Relaxed structures from a DFT study of these cases:
- an O vacancy with added H near the interface of Hf0.5Zr0.5O2/SiO2 on Si(001)
- an O vacancy near the interface of Hf0.5Zr0.5O2/SiO2 on Si(001)

They can include metastable forms and reference structures, such as a clean host or a free molecule. Learned potentials proposed many of the starting structures, and made any amorphous part.

A periodic cell (H5Hf17O129Si122Zr16, charge +3), relaxed in r2SCAN:
289
Lattice="10.8885 0 0 0 10.8885 0 1.0861 -0.355 38.0228" pbc="T T T"
O 2.857 2.729 0.083
O 8.333 8.1 0.158
Si 4.032 3.856 0.274
Si 9.46 9.27 0.271
Si 1.603 1.729 0.397
Si 2.014 7.064 0.404
Si 4.117 9.388 0.416
Si 7.215 6.964 0.493
Si 7.517 1.799 0.572
Si 9.189 3.577 0.595
Si 2.839 0.055 1.612
Si 5.677 2.784 1.649
Si 0.248 8.16 1.56
Si 8.485 0.02 1.723
Si 3.039 5.461 1.727
Si 5.647 8.194 1.741
Si 0.116 2.765 1.839
Si 8.325 5.384 1.798
Si 4.279 1.383 2.979
Si 9.794 6.796 3.006
Si 1.543 9.542 3.008
Si 1.57 4.154 3.073
Si 4.36 6.804 3.131
Si 7.043 9.569 3.055
Si 9.799 1.298 3.191
Si 6.937 4.105 3.158
Si 5.641 0.032 4.393
Si 2.942 2.742 4.391
Si 8.364 2.71 4.446
Si 2.929 8.193 4.394
Si 8.417 8.169 4.386
Si 0.27 -0.043 4.507
Si 0.228 5.492 4.451
Si 5.661 5.47 4.545
Si 1.621 1.377 5.805
Si 6.997 1.367 5.792
Si 4.268 4.085 5.816
Si 9.746 4.094 5.787
Si 1.585 6.849 5.793
Si 7.072 6.839 5.821
Si 4.3 9.547 5.775
Si 9.751 9.502 5.81
Si 8.378 0.003 7.134
Si 2.969 0.022 7.181
Si 0.229 2.735 7.154
Si 5.657 2.736 7.16
Si 2.925 5.476 7.155
Si 8.41 5.454 7.186
Si 0.226 8.166 7.184
Si 5.678 8.198 7.158
Si 4.332 1.387 8.545
Si 9.735 1.365 8.499
Si 1.577 4.12 8.517
Si 7.022 4.086 8.526
Si 4.31 6.815 8.511
Si 1.59 9.536 8.527
Si 7.044 9.554 8.527
Si 9.767 6.812 8.558
Si 5.715 0.039 9.899
Si 11.078 -0.008 9.864
Si 8.376 2.711 9.89
Si 2.971 2.789 9.868
Si 11.116 5.447 9.921
Si 5.663 5.452 9.886
Si 2.971 8.184 9.889
Si 8.394 8.186 9.901
Si 1.578 1.394 11.122
Si 9.714 4.081 11.248
Si 7.013 6.822 11.236
Si 4.373 9.549 11.224
Si 7.051 1.369 11.326
Si 4.333 4.11 11.303
Si 1.605 6.824 11.254
Si 9.73 9.546 11.299
Si 2.981 0.09 12.446
Si 11.102 2.672 12.52
Si 2.985 5.517 12.647
Si 8.344 5.459 12.605
Si 5.722 8.201 12.643
Si 11.128 8.178 12.617
Si 8.364 -0.026 12.738
Si 5.697 2.744 12.697
Si 1.575 4.06 13.821
Si 1.686 9.605 13.799
Si 4.309 1.316 13.965
Si 9.81 1.327 14.003
Si 9.741 6.806 13.951
Si 4.3 6.937 14.043
Si 7.017 4.14 14.086
Si 7.039 9.488 14.187
Si 2.676 2.502 15.147
Si 10.929 5.195 15.135
Si 0.596 0.181 15.236
Si 8.731 2.981 15.241
Si 3.342 8.771 15.224
Si 5.135 10.408 15.269
Si 5.861 5.815 15.363
Si 8.269 7.839 15.486
O 1.595 1.396 15.676
O 9.835 4.102 15.783
O 7.085 6.779 15.887
H 0.761 5.867 16.246
O 8.14 2.215 16.586
O 3.133 3.19 16.564
H 5.39 -0.061 16.681
O 2.593 8.613 16.724
O 11.322 10.276 16.688
O 5.016 5.513 16.752
O 9.021 8.109 16.964
Si 1.444 9.366 17.578
O 6.475 3.743 17.889
Si 7.798 2.839 18.023
Si 2.576 3.377 18.058
O 1.061 4.023 18.074
Si 5.25 4.762 18.145
O 10.062 5.99 18.248
Si 9.897 7.6 18.214
O 11.354 8.291 18.323
O 9.182 3.535 18.551
O 3.811 4.231 18.73
Si 10.504 4.484 18.669
O 2.216 10.225 18.749
O 2.476 1.982 18.872
O 7.279 1.743 19.095
O 5.87 5.712 19.329
Si 2.16 0.648 19.686
O 9.13 8.021 19.653
O 6.321 10.251 19.922
O 8.908 0.005 19.999
Si 7.368 0.58 20.161
O 0.604 0.717 20.23
O 10.765 4.519 20.289
Si 6.319 5.434 20.843
Si 10.185 0.223 20.919
O 3.039 0.589 21.047
O 7.841 4.961 21.203
Si 9.153 8.396 21.195
Hf 5.816 8.988 21.315
O 5.286 4.343 21.512
O 6.271 6.926 21.519
O 10.308 9.569 21.617
O 7.319 1.106 21.712
O 3.174 5.852 21.699
Zr 9.784 5.029 21.826
O 3.992 8.387 21.923
O 7.792 8.878 21.968
H 8.832 1.371 22.128
O 9.502 7.075 22.119
O 9.843 1.245 22.182
O 1.412 7.763 22.169
O 2.854 3.223 22.298
Si 3.872 4.487 22.253
Si 2.912 7.279 22.399
O 5.264 10.445 22.622
Hf 3.125 1.167 22.935
O 11.289 4.878 23.17
Zr 7.554 6.855 23.364
Zr 11.555 9.17 23.395
O 2.398 10.052 23.443
Hf 6.505 0.95 23.607
O 1.309 1.852 23.649
O 4.909 2.09 23.584
O 6.448 5.232 23.793
O 3.798 4.762 23.892
O 8.846 5.031 23.885
O 8.372 2.201 23.988
O 3.256 7.331 24.073
O 5.842 7.757 24.103
Hf 1.847 3.876 24.218
Zr 4.368 9.319 24.197
Hf 10.302 1.684 24.436
O 10.549 10.602 24.671
O 11.426 7.797 24.799
Zr 10.397 5.952 24.943
O 8.728 7.482 24.882
O 6.229 10.224 24.889
Zr 7.432 3.776 24.987
Hf 5.005 6.049 25.02
O 3.708 0.45 25.083
O 10.979 3.354 25.39
O 1.454 5.534 25.509
O 6.562 1.748 25.578
O 2.686 3.017 25.884
O 5.55 4.139 25.85
Zr 4.596 2.287 26.054
Hf 2.168 7.363 26.104
O 3.7 8.835 26.109
O 6.707 6.265 26.342
O 3.778 6.119 26.597
O 8.588 9.704 26.558
O 9.816 1.496 26.711
O 1.35 0.832 26.789
O 9.769 5.981 26.766
Hf 10.458 10.418 26.834
Zr 6.745 10.59 26.813
O 7.992 3.772 26.882
Hf 8.254 7.592 26.904
O 1.204 9.146 26.9
Zr 2.953 10.525 26.983
Hf 1.008 2.789 27.28
O 4.8 0.639 27.423
O 6.495 8.731 27.632
Zr 6.468 4.861 27.89
O 5.048 3.232 28.092
O 1.892 6.975 28.133
O 7.371 1.029 28.215
O 9.877 7.932 28.177
Hf 8.862 2.469 28.344
O 10.391 3.902 28.255
O 2.373 3.797 28.367
Zr 3.28 5.603 28.622
O 7.951 6.144 28.615
Hf 9.883 5.828 28.922
O 5.207 6.28 28.931
O 10.536 10.431 28.858
O 2.67 9.782 28.954
Zr 11.618 8.543 29.08
Zr 5.69 1.708 29.31
O 0.968 1.89 29.308
O 7.318 3.422 29.391
Hf 5.783 8.252 29.491
O 5.46 10.415 29.766
O 3.757 1.473 29.904
O 9.288 1.904 30.242
O 11.086 6.896 30.186
Hf 2.391 2.939 30.295
O 2.961 5.038 30.469
O 7.388 8.148 30.468
Hf 3.615 10.34 30.585
Zr 10.867 0.54 30.657
O 9.531 4.693 30.793
O 4.346 8.406 30.888
O 11.641 9.375 30.961
O 5.805 2.565 31.27
Zr 7.905 3.274 31.463
O 1.971 0.871 31.617
O 1.018 3.66 31.659
Si 10.564 4.488 32.023
Si 7.715 8.376 32.042
O 7.05 4.964 32.118
O 3.455 3.31 32.177
O 2.377 7.19 32.332
O 9.164 7.781 32.29
Hf 11.152 7.847 32.275
O 9.878 0.194 32.353
O 7.508 9.939 32.354
O 7.747 1.69 32.613
Si 4.829 2.579 32.592
Zr 2.505 5.151 32.611
O 11.223 5.784 32.707
O 3.175 9.821 32.697
O 6.471 7.602 32.845
O 4.293 1.06 32.887
Si 8.39 0.262 32.996
Si 2.754 0.473 33.033
O 4.711 5.939 33.033
O 9.729 3.574 33.1
Hf 4.036 7.938 33.053
Si 6.364 5.941 33.188
O 5.445 3.3 33.906
O 11.162 8.745 34.01
O 1.932 0.779 34.343
O 2.432 5.218 34.538
O 8.226 0.09 34.602
O 7.19 5.827 34.575
Si 9.969 3.433 34.789
O 3.393 7.631 34.879
O 11.5 2.871 35.085
O 3.477 2.544 35.343
O 8.754 2.519 35.281
O 9.642 4.921 35.306
O 9.241 7.475 35.298
Si 1.951 1.949 35.498
Si 5.103 2.802 35.459
Si 10.724 8.165 35.462
O 6.18 1.569 35.591
Si 8.488 6.059 35.556
Si 2.424 6.484 35.566
Si 7.793 1.253 35.651
O 11.801 7.001 35.781
O 5.431 3.825 36.675
O 10.799 9.247 36.683
O 1.872 1.265 36.955
O 2.855 5.921 37.009
O 7.882 5.982 37.05
O 8.173 0.8 37.131
H 5.847 9.601 37.222
H 10.734 3.63 37.269
O 4.118 7.898 37.952

A periodic cell (H5Hf17O129Si122Zr16, charge +3), relaxed in r2SCAN:
289
Lattice="10.8885 0 0 0 10.8885 0 1.0861 -0.355 38.0228" pbc="T T T"
O 2.855 2.722 0.092
O 8.332 8.093 0.171
Si 4.028 3.851 0.276
Si 9.457 9.265 0.277
Si 1.596 1.725 0.4
Si 2.01 7.054 0.397
Si 4.115 9.38 0.416
Si 7.211 6.96 0.501
Si 7.512 1.794 0.57
Si 9.188 3.571 0.597
Si 2.835 0.047 1.61
Si 0.248 8.151 1.56
Si 8.481 0.015 1.725
Si 5.675 2.779 1.651
Si 3.034 5.454 1.728
Si 5.644 8.188 1.748
Si 0.112 2.758 1.845
Si 8.323 5.376 1.801
Si 4.279 1.372 2.976
Si 9.796 6.786 3.006
Si 1.544 9.531 3.007
Si 1.57 4.146 3.075
Si 4.357 6.794 3.132
Si 7.043 9.562 3.058
Si 9.797 1.289 3.194
Si 6.937 4.096 3.16
Si 5.641 0.023 4.395
Si 2.943 2.73 4.39
Si 8.363 2.7 4.449
Si 2.929 8.183 4.396
Si 8.419 8.158 4.386
Si 0.228 5.482 4.454
Si 5.661 5.459 4.546
Si 0.271 10.834 4.505
Si 1.624 1.363 5.804
Si 6.999 1.355 5.793
Si 4.271 4.071 5.815
Si 9.749 4.083 5.789
Si 1.588 6.837 5.794
Si 7.075 6.826 5.82
Si 4.302 9.535 5.776
Si 9.755 9.489 5.809
Si 8.382 -0.011 7.131
Si 2.971 0.009 7.182
Si 0.233 2.72 7.153
Si 5.66 2.723 7.161
Si 8.413 5.442 7.187
Si 2.929 5.461 7.152
Si 0.23 8.154 7.185
Si 5.681 8.184 7.157
Si 9.74 1.349 8.496
Si 4.337 1.371 8.545
Si 1.585 4.104 8.514
Si 7.028 4.07 8.527
Si 4.315 6.797 8.508
Si 1.595 9.521 8.529
Si 7.051 9.539 8.524
Si 9.772 6.798 8.558
Si 5.723 0.021 9.895
Si 11.082 -0.022 9.866
Si 8.383 2.692 9.888
Si 2.977 2.772 9.867
Si 5.669 5.435 9.885
Si 11.122 5.429 9.915
Si 2.978 8.163 9.884
Si 8.401 8.175 9.901
Si 1.584 1.38 11.122
Si 9.725 4.062 11.242
Si 1.611 6.803 11.249
Si 7.023 6.806 11.232
Si 4.385 9.524 11.216
Si 7.062 1.346 11.324
Si 4.343 4.089 11.302
Si 9.735 9.534 11.303
Si 2.99 0.063 12.428
Si 11.109 2.658 12.524
Si 8.356 5.44 12.594
Si 2.991 5.494 12.642
Si 5.736 8.183 12.642
Si 11.135 8.159 12.61
Si 5.712 2.719 12.693
Si 8.37 -0.039 12.751
Si 1.587 4.04 13.829
Si 1.698 9.582 13.785
Si 4.324 1.275 13.944
Si 9.748 6.785 13.945
Si 9.819 1.318 14.017
Si 4.312 6.91 14.03
Si 7.041 4.118 14.076
Si 7.05 9.463 14.2
Si 2.692 2.453 15.118
Si 10.948 5.193 15.14
Si 0.605 0.149 15.227
Si 3.346 8.733 15.21
Si 8.758 2.989 15.26
Si 5.871 5.779 15.343
Si 5.136 10.375 15.27
Si 8.278 7.8 15.495
O 1.605 1.364 15.675
O 9.862 4.109 15.835
O 7.085 6.746 15.884
H 0.759 5.886 16.254
O 3.189 3.127 16.532
O 8.164 2.248 16.611
H 5.381 -0.078 16.679
O 5.025 5.441 16.722
O 2.58 8.54 16.693
O 11.324 10.222 16.664
O 9.037 8.02 16.979
Si 1.451 9.316 17.557
Si 2.636 3.312 18.017
O 6.57 3.814 17.983
O 1.133 4.025 18.042
Si 7.834 2.828 18.066
Si 5.274 4.766 18.148
Si 9.903 7.576 18.257
O 11.367 8.25 18.324
O 10.095 5.954 18.378
O 9.253 3.482 18.62
Si 10.562 4.431 18.604
O 3.851 4.164 18.714
O 2.259 10.187 18.687
O 2.444 1.95 18.852
O 7.287 1.693 19.059
O 5.786 5.789 19.315
Si 2.073 0.596 19.631
O 9.12 8.024 19.663
O 6.28 10.233 19.927
O 11.366 0.611 19.994
O 8.835 -0.011 20.137
Si 7.312 0.587 20.199
O 10.948 4.371 20.294
H 0.999 4.283 20.512
Si 6.307 5.464 20.802
Si 10.173 0.242 20.967
O 2.886 0.565 21.031
O 7.822 4.893 21.033
Si 9.133 8.402 21.212
Hf 5.802 9.006 21.346
O 5.284 4.384 21.495
O 6.331 6.936 21.51
O 10.309 9.536 21.626
O 7.101 1.167 21.684
O 3.12 5.846 21.687
O 3.982 8.356 21.843
Zr 9.644 4.963 21.876
O 7.783 8.903 22.008
O 9.427 7.038 22.113
O 10.153 1.195 22.241
O 2.86 3.231 22.219
Si 3.868 4.498 22.232
O 1.395 7.772 22.183
Si 2.899 7.289 22.387
O 5.162 10.486 22.646
Hf 3.168 1.146 22.894
O 11.276 4.83 23.088
Zr 7.554 6.926 23.398
Zr 0.671 9.21 23.388
O 2.425 10.045 23.45
Hf 6.513 0.987 23.583
O 4.889 2.121 23.635
O 1.448 1.848 23.699
O 6.465 5.262 23.788
O 3.798 4.76 23.869
O 8.841 5.078 23.851
O 8.35 2.218 23.975
O 3.267 7.343 24.055
O 5.818 7.798 24.089
Hf 10.327 1.657 24.186
Hf 1.843 3.87 24.196
Zr 4.372 9.348 24.239
O 10.566 10.642 24.702
O 11.433 7.829 24.794
Zr 10.401 5.987 24.917
O 8.748 7.545 24.894
O 6.264 10.246 24.877
Zr 7.443 3.776 24.997
Hf 5 6.057 24.995
O 3.724 0.427 25.122
O 10.96 3.313 25.311
O 1.438 5.541 25.467
O 6.561 1.775 25.597
O 5.556 4.16 25.837
O 2.685 3.046 25.892
Zr 4.584 2.325 26.025
Hf 2.159 7.366 26.104
O 3.692 8.83 26.129
O 6.701 6.315 26.326
O 3.764 6.113 26.565
O 8.606 9.77 26.587
O 9.767 6 26.731
Zr 6.769 -0.245 26.807
O 1.414 0.845 26.841
O 9.889 1.546 26.906
O 7.985 3.801 26.891
Hf 8.259 7.633 26.909
O 1.215 9.165 26.918
Hf 10.482 10.489 26.86
Zr 2.968 10.52 27.017
Hf 0.935 2.792 27.23
O 4.769 0.723 27.426
O 6.497 8.784 27.625
Zr 6.464 4.909 27.883
O 5 3.324 28.103
O 1.882 6.95 28.119
O 7.342 1.091 28.221
O 9.887 7.932 28.174
O 10.378 3.951 28.263
Hf 8.855 2.522 28.404
O 2.305 3.786 28.359
Zr 3.275 5.56 28.589
O 7.949 6.183 28.599
Hf 9.881 5.86 28.921
O 5.187 6.32 28.909
O 10.548 10.405 28.887
O 2.699 9.77 28.973
Zr 11.632 8.549 29.088
Zr 5.656 1.774 29.297
O 0.907 1.899 29.34
O 7.275 3.473 29.413
Hf 5.761 8.285 29.479
O 5.444 10.453 29.754
O 3.728 1.498 29.904
O 11.083 6.913 30.195
O 9.25 1.924 30.287
Hf 2.343 2.948 30.285
O 2.949 5.048 30.447
O 7.358 8.159 30.467
Hf 3.622 10.37 30.607
Zr 10.851 0.539 30.672
O 9.506 4.72 30.798
O 4.364 8.444 30.915
O 11.654 9.384 30.973
O 5.784 2.576 31.278
Zr 7.878 3.286 31.484
O 1.944 0.884 31.63
O 0.998 3.695 31.664
Si 10.539 4.516 32.028
Si 7.69 8.397 32.038
O 7.036 4.983 32.134
O 3.43 3.328 32.172
O 2.367 7.206 32.325
O 9.148 7.821 32.283
Hf 11.136 7.868 32.279
O 7.47 9.959 32.348
O 9.849 0.189 32.363
O 7.723 1.707 32.643
Si 4.8 2.594 32.592
Zr 2.486 5.169 32.596
O 11.198 5.809 32.717
O 3.155 9.834 32.713
O 4.265 1.073 32.882
O 6.461 7.619 32.858
Si 8.36 0.271 33.002
Si 2.727 0.484 33.042
O 4.698 5.956 33.039
O 9.712 3.592 33.106
Hf 4.022 7.952 33.057
Si 6.348 5.961 33.199
O 5.419 3.308 33.909
O 11.155 8.75 34.023
O 1.911 0.787 34.356
O 2.413 5.225 34.526
O 8.201 0.086 34.608
O 7.169 5.841 34.589
Si 9.953 3.44 34.792
O 3.374 7.638 34.885
O 11.484 2.88 35.095
O 8.745 2.517 35.286
O 9.622 4.923 35.319
O 9.229 7.479 35.309
O 3.46 2.551 35.355
Si 1.934 1.959 35.507
Si 5.087 2.808 35.461
Si 10.714 8.164 35.469
O 6.166 1.576 35.595
Si 8.472 6.066 35.564
Si 2.41 6.484 35.561
Si 7.777 1.254 35.652
O 11.787 6.998 35.793
O 5.419 3.828 36.68
O 10.791 9.247 36.693
O 1.858 1.272 36.963
O 2.849 5.915 37.003
O 8.158 0.799 37.133
O 7.869 5.985 37.06
H 5.849 9.592 37.224
H 10.737 3.629 37.276
O 4.12 7.887 37.954

A periodic cell (H5Hf17O129Si122Zr16, charge +3), relaxed in r2SCAN:
289
Lattice="10.8885 0 0 0 10.8885 0 1.0861 -0.355 38.0228" pbc="T T T"
O 2.86 2.743 0.087
O 8.335 8.115 0.161
Si 4.036 3.869 0.276
Si 9.465 9.283 0.272
Si 1.608 1.74 0.403
Si 2.019 7.073 0.407
Si 4.12 9.398 0.41
Si 7.22 6.978 0.497
Si 7.522 1.811 0.574
Si 9.196 3.59 0.593
Si 2.846 0.067 1.609
Si 5.683 2.8 1.648
Si 0.253 8.173 1.557
Si 8.493 0.034 1.724
Si 3.047 5.474 1.73
Si 5.652 8.209 1.738
Si 0.121 2.781 1.84
Si 8.333 5.398 1.796
Si 4.285 1.397 2.974
Si 9.8 6.811 3.003
Si 1.549 9.557 3.002
Si 1.576 4.17 3.072
Si 4.366 6.82 3.13
Si 7.047 9.585 3.052
Si 9.805 1.314 3.19
Si 6.943 4.122 3.153
Si 5.647 0.049 4.388
Si 8.369 2.729 4.439
Si 2.949 2.757 4.386
Si 0.234 5.51 4.447
Si 2.934 8.211 4.388
Si 8.423 8.185 4.38
Si 0.278 -0.027 4.501
Si 5.67 5.486 4.54
Si 1.627 1.393 5.799
Si 7.002 1.388 5.782
Si 4.276 4.102 5.809
Si 9.751 4.114 5.779
Si 1.591 6.869 5.785
Si 7.079 6.856 5.814
Si 9.757 9.521 5.802
Si 4.304 9.566 5.767
Si 8.385 0.027 7.119
Si 0.234 2.754 7.141
Si 2.933 5.497 7.141
Si 5.683 8.217 7.146
Si 2.975 0.04 7.174
Si 5.664 2.753 7.153
Si 8.417 5.473 7.178
Si 0.233 8.187 7.176
Si 4.338 1.404 8.537
Si 9.741 1.387 8.487
Si 1.584 4.141 8.497
Si 7.028 4.105 8.517
Si 4.314 6.837 8.499
Si 9.773 6.833 8.548
Si 1.595 9.556 8.522
Si 7.048 9.581 8.505
Si 2.973 2.811 9.848
Si 11.085 0.019 9.854
Si 5.718 0.051 9.887
Si 8.383 2.731 9.879
Si 5.667 5.475 9.871
Si 11.13 5.468 9.902
Si 2.977 8.203 9.883
Si 8.399 8.222 9.875
Si 1.587 1.421 11.11
Si 9.731 4.104 11.225
Si 1.613 6.84 11.246
Si 7.014 6.866 11.201
Si 4.378 9.566 11.223
Si 7.054 1.383 11.308
Si 4.33 4.132 11.281
Si 9.732 9.574 11.281
Si 2.989 0.118 12.435
Si 11.115 2.698 12.51
Si 8.365 5.518 12.541
Si 2.993 5.532 12.644
Si 5.725 8.211 12.645
Si 11.133 8.207 12.593
Si 8.364 -0.006 12.728
Si 5.69 2.759 12.661
Si 1.586 4.08 13.827
Si 1.69 9.627 13.777
Si 9.743 6.844 13.927
Si 4.314 1.341 13.961
Si 9.812 1.354 13.984
Si 7.027 4.199 13.972
Si 4.305 6.94 14.057
Si 7.04 9.505 14.182
Si 8.721 3.069 15.127
Si 10.935 5.24 15.112
Si 0.585 0.187 15.218
Si 2.672 2.507 15.156
Si 3.339 8.787 15.21
Si 5.885 5.793 15.345
Si 5.134 10.425 15.258
Si 8.264 7.849 15.478
O 1.588 1.394 15.667
O 9.822 4.155 15.734
O 7.086 6.779 15.877
H 0.739 5.914 16.239
O 7.985 2.377 16.426
O 3.121 3.158 16.593
H 5.386 -0.048 16.672
O 5.118 5.358 16.742
O 2.583 8.62 16.702
O 11.297 10.262 16.656
O 9.007 8.106 16.962
Si 1.423 9.361 17.555
Si 7.782 2.8 17.943
O 1.023 4.036 18.035
Si 2.527 3.367 18.07
O 6.405 3.599 18.189
Si 5.226 4.71 18.195
Si 9.882 7.596 18.213
O 10.012 5.98 18.275
O 11.35 8.263 18.289
O 9.158 3.494 18.477
Si 10.463 4.463 18.646
O 3.755 4.237 18.745
O 2.19 10.233 18.715
O 7.447 1.442 18.76
O 2.389 1.995 18.916
O 5.818 5.726 19.343
O 9.126 8.063 19.645
Si 1.996 0.636 19.669
O 6.27 10.194 19.914
Si 7.266 0.562 20.04
O 11.272 0.632 20.011
O 10.725 4.443 20.265
O 8.728 0.015 20.429
Si 6.338 5.387 20.83
Si 10.169 0.246 21.075
O 2.794 0.56 21.087
O 7.845 4.854 21.144
H 6.404 2.345 21.231
Si 9.173 8.373 21.205
Hf 5.841 8.907 21.322
O 6.833 1.488 21.397
O 5.315 4.256 21.494
O 6.301 6.855 21.543
O 10.337 9.514 21.648
O 3.248 5.836 21.708
Zr 9.784 4.959 21.827
O 4.017 8.372 21.948
O 7.807 8.816 22.007
O 9.495 7.003 22.076
O 1.446 7.732 22.2
O 2.873 3.199 22.293
Si 3.9 4.448 22.261
O 10.193 1.169 22.358
Si 2.946 7.25 22.424
O 5.401 10.383 22.621
Hf 3.122 1.139 22.951
O 11.313 4.843 23.157
Zr 7.585 6.837 23.388
Zr 0.696 9.161 23.408
O 2.444 10.017 23.485
O 4.945 2.055 23.559
Hf 6.534 0.94 23.667
O 1.434 1.837 23.781
O 6.47 5.201 23.797
O 8.325 2.141 23.938
O 3.833 4.721 23.899
O 8.864 5.003 23.887
O 3.297 7.294 24.09
O 5.876 7.739 24.111
Hf 1.867 3.86 24.238
Zr 4.408 9.305 24.213
Hf 10.332 1.623 24.318
O 10.586 10.578 24.729
O 11.455 7.772 24.802
Zr 10.42 5.922 24.948
O 8.767 7.473 24.888
O 6.248 10.221 24.932
Zr 7.457 3.745 24.994
Hf 5.029 6.03 25.025
O 3.744 0.452 25.11
O 10.965 3.323 25.36
O 1.469 5.51 25.524
O 6.554 1.731 25.595
O 2.699 3.027 25.932
O 5.576 4.121 25.86
Zr 4.59 2.296 26.094
Hf 2.188 7.343 26.117
O 3.725 8.811 26.118
O 6.731 6.257 26.342
O 3.799 6.094 26.599
O 8.601 9.708 26.592
O 1.39 0.816 26.833
O 9.861 1.497 26.825
O 9.781 5.964 26.768
O 8 3.748 26.893
Hf 8.282 7.58 26.913
O 1.225 9.131 26.917
Hf 10.478 10.428 26.871
Zr 6.754 10.568 26.869
Zr 2.973 10.498 26.993
Hf 0.973 2.767 27.268
O 4.798 0.656 27.45
O 6.508 8.709 27.651
Zr 6.485 4.857 27.898
O 5.029 3.251 28.114
O 1.912 6.945 28.142
O 7.367 1.033 28.238
O 9.901 7.911 28.184
O 10.391 3.903 28.276
Hf 8.872 2.469 28.387
O 2.337 3.772 28.386
Zr 3.291 5.553 28.619
O 7.965 6.14 28.618
Hf 9.897 5.823 28.936
O 5.216 6.263 28.94
O 10.555 10.392 28.897
O 2.7 9.757 28.963
Zr 11.647 8.524 29.096
Zr 5.684 1.714 29.328
O 0.944 1.872 29.339
O 7.307 3.424 29.412
Hf 5.782 8.227 29.508
O 5.466 10.407 29.771
O 3.755 1.464 29.921
O 11.101 6.886 30.202
O 9.28 1.893 30.28
Hf 2.374 2.921 30.307
O 2.97 5.024 30.474
O 7.388 8.131 30.483
Hf 3.625 10.33 30.6
Zr 10.872 0.519 30.681
O 9.529 4.692 30.806
O 4.359 8.4 30.91
O 11.678 9.361 30.979
O 5.804 2.556 31.287
Zr 7.904 3.265 31.486
O 1.971 0.861 31.636
O 1.017 3.661 31.675
Si 10.562 4.488 32.037
O 7.052 4.96 32.131
Si 7.717 8.37 32.055
O 3.45 3.301 32.19
O 2.384 7.182 32.343
O 9.171 7.786 32.299
Hf 11.161 7.842 32.288
O 9.874 0.171 32.373
O 7.5 9.932 32.364
O 7.746 1.682 32.636
Si 4.825 2.573 32.606
Zr 2.507 5.144 32.618
O 11.222 5.781 32.724
O 3.183 9.814 32.714
O 4.295 1.054 32.905
O 6.477 7.595 32.862
Si 8.385 0.251 33.012
Si 2.758 0.464 33.049
O 4.715 5.932 33.048
O 9.725 3.572 33.111
Hf 4.042 7.93 33.069
Si 6.366 5.934 33.202
O 5.446 3.299 33.915
O 11.175 8.742 34.021
O 1.935 0.772 34.358
O 2.43 5.214 34.546
O 8.218 0.079 34.618
O 7.194 5.82 34.587
Si 9.969 3.429 34.8
O 3.394 7.627 34.893
O 11.5 2.866 35.091
O 8.756 2.512 35.29
O 9.644 4.916 35.319
O 9.247 7.473 35.303
O 3.477 2.545 35.351
Si 1.953 1.948 35.507
Si 5.103 2.804 35.468
Si 10.729 8.163 35.47
O 6.179 1.57 35.605
Si 8.493 6.058 35.565
Si 2.423 6.479 35.575
Si 7.79 1.249 35.661
O 11.801 6.997 35.796
O 5.433 3.835 36.677
O 10.804 9.254 36.684
O 1.873 1.269 36.965
O 2.859 5.918 37.018
O 8.172 0.8 37.142
O 7.886 5.989 37.058
H 5.848 9.609 37.213
H 10.744 3.642 37.269
O 4.121 7.907 37.95
